crystal & case & functional & remark & average Be bond length [Å] & shortest Be–X bond (X = any bonded atom) [Å] & CN_eff(Be) & Δr_max(Be) from the ideal site [Å] & average Mg bond length [Å] & shortest Mg–X bond (X = any bonded atom) [Å] \\
\hline
rock-salt MgO with 2 Be for Mg in 16 formula units & one quasi-random cell, (001) film at +2% biaxial strain, space group P1 & r2SCAN+rVV10 & not checked against measurements & 1.620 & 1.586 & 3 & 0.84 & 2.096 & 1.998 \\